reaction Rh(hfac)(CO)2* + O* → Rh(CF3C(O)CC(CF3)O)(CO)2* + OH* on Rh(111), hfac: hexafluoroacetylacetonate by harmonic transition-state theory on RPBE//rev-vdW-DF2 -> log10 of the forward rate constant in s⁻¹ at 200 °C, per site at unit coverages -3.7, log10 of the forward rate constant in s⁻¹ at 300 °C, per site at unit coverages -0.6, log10 of the forward rate constant in s⁻¹ at 400 °C, per site at unit coverages 1.5, log10 kb (s⁻¹ per site, unit coverages) at 300 °C 3.1
surface reaction CHCCHCCCH(ads) + O(ads) → CHCCCHCC(ads) + OH(ads) on Ru(10-11) by harmonic transition-state theory on rev-vdW-DF2 (remark: this method missed its lab check on barriers) -> log10 of the forward rate constant in s⁻¹ at 200 °C, per site at unit coverages -2.8, log10 of the forward rate constant in s⁻¹ at 300 °C, per site at unit coverages 0.0, log10 of the forward rate constant in s⁻¹ at 400 °C, per site at unit coverages 2.0, log10 kb (s⁻¹ per site, unit coverages) at 300 °C 3.9
reaction of adsorbed CH3CH2OH with adsorbed F to give adsorbed CH3CH2O and adsorbed HF on Mo(110) pre-covered with 10.7 F atoms per nm², 1.12 nm² cell by harmonic transition-state theory on r2SCAN+rVV10//rev-vdW-DF2 (remark: the same calculation in rev-vdW-DF2 missed its lab check on clean surfaces' barriers; the layer rearranges into a higher form than its reference, and a lower one may exist; the layer has a lower arrangement that the search missed) -> log10 of the forward rate constant in s⁻¹ at 200 °C, per site at unit coverages 5.4, log10 of the forward rate constant in s⁻¹ at 300 °C, per site at unit coverages 6.9, log10 of the forward rate constant in s⁻¹ at 400 °C, per site at unit coverages 8.0
SiF(CH3)2* → Si(CH3)2* + F* on Ir(111) by harmonic transition-state theory on r2SCAN+rVV10//rev-vdW-DF2 (remark: the same calculation in rev-vdW-DF2 missed its lab check on barriers) -> 200 °C forward rate constant, log10(k/s⁻¹) -0.5, 300 °C forward rate constant, log10(k/s⁻¹) 1.8, 400 °C forward rate constant, log10(k/s⁻¹) 3.5, log10 kb (s⁻¹ per site, unit coverages) at 300 °C 9.9